Computed values

Crystal & Symmetry & Case & Theory & Remark & Result \\
\hline
tetragonal YSc$_4$(110) & I4/mmm & 4.7 Å film & r²SCAN & - & N(E) within ~0.2 eV of E$_F$ 2.979 states/eV per atom \\
trigonal ordered In$_{0.25}$Ga$_{0.625}$Al$_{0.125}$P & P3m1 & neutral missing P atom (VP) (site 6 of 8), 48-atom cell, from the pure elements & r²SCAN+D4 & doubtful: it includes the strain energy of another functional's geometry & defect formation enthalpy ΔH$_f$ 3.66 eV \\
tetragonal FeAlGe & P4/nmm & Hg replacing Al (HgAl), 1 in 8 & r²SCAN & - & N(E) within ~0.4 eV of E$_F$ 0.491 states/eV per atom; degree of spin polarisation around E$_F$ -5.63 %; net spin magnetic moment per cell 11.87 Bohr magnetons; maximum local spin moment 1.911 Bohr magnetons \\
orthorhombic TlCdCl$_3$ & Imma & Se replacing Cl (SeCl) (site 2 of 2), 1 in 18 & r²SCAN & - & net spin magnetic moment per cell 1 Bohr magnetons; maximum local spin moment 0.585 Bohr magnetons \\
trigonal CsRbPtC$_2$(11-20) & P3m1 & 8.2 Å film & HSE06 & - & theoretical bandgap 1.10 eV \\
tetragonal Ca$_2$YCu$_2$ & P4/mbm & neutral missing Y atom (VY), 30-atom cell & r²SCAN & - & N(E) within ~0.4 eV of E$_F$ 0.699 states/eV per atom \\
VNi6Ge6 & P6/mmm & - & PET-OMat-S (machine-learned potential) & - & G$_H$ 55.54 GPa; E$_{VRH}$ 147.7 GPa; elastic constant C$_{11}$ 189.3 GPa; elastic constant C$_{12}$ 110.3 GPa; elastic constant C$_{13}$ 105.5 GPa; elastic constant C$_{33}$ 309.2 GPa \\
orthorhombic Ca$_2$CdSb$_2$ & Pnma & - & HSE06 & - & formation energy per atom -0.91 eV per atom \\
orthorhombic Cu$_2$ZnSiS$_3$Se & Ama2 & - & vdW-DF & - & theoretical bandgap 1.20 eV \\
orthorhombic La$_3$FeC$_3$ & Cmcm & - & r²SCAN & - & N(E) within ~0.4 eV of E$_F$ 0.470 states/eV per atom; degree of spin polarisation around E$_F$ 5.35 %; maximum local spin moment 1.422 Bohr magnetons \\
Cs2Ga2As2O & - & (110) film, about 8 Å thick (on the ordered crystal's own axes), with Rb for the outermost Cs & PBEsol & - & mean nearest-neighbor separation 2.350 Å; thickness between the outermost atoms 6.972 Å; shortest interatomic distance between a substituted site and the remainder of the film 2.834 Å \\
triclinic SrAs$_2$Se$_2$S$_2$ & P1 & - & PBEsol & - & G$_H$ 7.68 GPa; E$_{VRH}$ 20.56 GPa; highest Γ-point phonon frequency of the simulation cell 367.4 1/cm; formation energy referenced to the P1 phases of SrAs$_2$S$_4$ and SrAs$_2$Se$_4$ -3.709 meV/atom; Poisson's ratio from the Hill-averaged bulk and shear moduli 0.339; polycrystalline longitudinal elastic wave velocity v$_l$ 2.774 km s⁻¹ \\